Computed values

Q: What does optB88-vdW//rev-vdW-DF2 give for the elementary step CH2CNHCH* + * → CH2CNHC* + H* on Rh(111) (remark: not checked against measurements)?
A: The reaction energy (each species adsorbed separately) is 0.27 eV.

Q: What does PBE0-D3(BJ)//ωB97X-D3(BJ) give for the gas-phase dissociative electron attachment e⁻ + FeCp(SiH3)(CO)2 → Fe(SiH3)(CO)2 + Cp⁻ (remark: not checked against measurements; the double hybrid and the other functionals disagree; a ground state's spin is unsure)?
A: The thermochemical threshold energy at 0 K is 2.37 eV.

Task: estimate the LAK on r2SCAN geometries result for a Zn atom (neighbours O at 1.92, 1.99, 2.05 and 2.06 Å; nearest metal Ga at 2.76 Å; 2.27 Å from the defect) at interstitial H (charge +1; as a hydroxyl; nearest metals Zn at 2.3 Å, Zn at 2.3 Å, Zn at 2.5 Å, In at 2.6 Å and Ga at 2.9 Å) in amorphous InGaZnO4 (remark: such values missed their lab check; a learned potential made the glass).
Answer: quadrupole coupling C_Q of ⁶⁷Zn 22.4 MHz and field-gradient asymmetry η 0.54

Task: estimate the harmonic transition-state theory on r2SCAN+rVV10//rev-vdW-DF2 result for the surface reaction cyclo[C(CC)CCH(O)CHCHCH](ads) → cyclo[C(CC)CCH(O)CCHCH](ads) + H(ads) on Mo(111) (remark: the same calculation in rev-vdW-DF2 missed its lab check on barriers).
Answer: log10 of the forward rate constant in s⁻¹ (200 °C) 0.7, log10 of the forward rate constant in s⁻¹ (300 °C) 3.0, log10 of the forward rate constant in s⁻¹ (400 °C) 4.6 and log10 of the backward rate constant in s⁻¹ (300 °C, per site at unit coverages) 2.7

Q: What does HSE06 on r2SCAN geometries give for an In atom (bonded to 6 O at 2.07 to 2.45 Å) in amorphous mixed oxide of indium, gallium and zinc in the atomic proportions 2:1:1 (quenched structure 6, no defects) (remark: such values missed their lab check, which had only other elements; a learned potential made the glass; the sign means little, as η is near 1)?
A: The quadrupole coupling C_Q of ¹¹⁵In is 216 MHz.

Task: estimate the HSE06 on r2SCAN+rVV10 geometries result for w-GaN:Sc with Sc at 50% of cation sites ((0001) epitaxial film, biaxial strain of 0%, alloy modelled by one Ga24Sc24N48 SQS, spatially uniform P reversal passing through hexagonal BN-like layers).
Answer: calculated band gap (at the transition state) 2.54 eV

Q: What does rev-vdW-DF2 give for the elementary step HCO* → CO* + H* on β-Mo2N(001) (Mo/N termination)?
A: The C-H distance in the transition state (breaking bond) is 1.54 Å, the magnitude of the transition state's imaginary frequency (rigid slab) is 677 cm-1, the net Bader charge on the adsorbate in the transition state is -1.15 e and the zero-point correction to the forward barrier is -0.11 eV.

Q: What does r2SCAN give for Sb-substituted Si3Ge (P-4m2, 3.12% of Ge atoms replaced, dopant density 3.8×10²⁰ cm⁻³) (ordered alloy phase, periodic dopants in the neutral charge state, undoped r2SCAN lattice vectors, spin-orbit effects omitted) (remark: the same calculation in HSE06 missed its lab check)?
A: The optical effective mass (undoped host with as many electrons in rigid bands) is 0.432 m_e and the unscreened plasma energy (undoped host with as many electrons in rigid bands) is 1.10 eV.